Ba6N2Se3 (R-3c), temperature: 600, bands: hse06, carriers: holes, doping: 19
functional: r2SCAN's bands fitted to HSE06's (with spin-orbit coupling)
electronic band gap used (HSE06 hybrid functional, spin-orbit effects included): 2.56 eV

PbRaF6 (#14)
functional: r2SCAN
ΔEf: -2.9 eV per atom